Calculated properties

Within r2SCAN+rVV10, Cu2Sb2Sr (P4/nmm) is found to have a net magnetization of 0.0 μB/atom. Within r2SCAN, hcp Ni (P63/mmc) is found to have a maximum on-site magnetic moment of 0.79 Bohr magnetons, a saturation magnetic polarisation Js of 0.80 T, a magnitude of the spin polarisation P at the Fermi energy of 81 % and an energetic preference for ferromagnetism over the lowest-lying alternative ordering of 39 meV per magnetic atom. In the lab, Ni (fcc, Fm-3m) shows an ordered moment of 0.6 μB (for Ni, 0 K, neutron diffraction) and a saturation magnetisation of 0.641 T (0 K, bulk).